Y3Au (Pnma), (001) surface, ending in Au over Y / r2SCAN / directionally averaged tensile surface stress: -0.2 N/m